Simulation summary

When tetragonal Mg-Ga-In compound Mg4GaIn5 [P4/mmm] is calculated with DFT-r2SCAN, the density of states within about 0.2 eV of the Fermi energy is 0.351 states/eV per atom.

When cubic Ca-Zn compound CaZn [Pm-3m] is calculated with mBEEF, the density of states within about 0.2 eV of the Fermi energy is 0.665 states/eV per atom and the average electron speed at the Fermi level is 6.748 10⁵ m/s.